Computed values

At the HSE06 level, orthorhombic CsNb3O8 in Pmmn shows a magnetic moment of 0.0 μ_B/atom.